We ran TASK on V_O defect in the interface region of HfO$_{2}$ on Ge(001) (0.4 Å into the amorphous HfO2 from interface 1, the upper (001) face of Ge against HfO2) (remark: one site in one model; shallow levels aren't counted) and found that its most stable charge state over the full Ge bandgap is 0.00 e.